| compound | symmetry | method | V$_{zz}$(Rb) [×10²¹ V/m²] | Rb quadrupolar asymmetry parameter η$_Q$ | absolute value of eQV_zz/h at the rubidium nucleus [MHz] | highest Rb NQR frequency [MHz] | V$_{zz}$(Li) [×10²¹ V/m²] | Li quadrupolar asymmetry parameter η$_Q$ |
|---|---|---|---|---|---|---|---|---|
| RbLi₆IrO₆ | #166 | r2SCAN | -6.50 | 0.29 | 21.0 | 10.6 | 0.196 | 0.33 |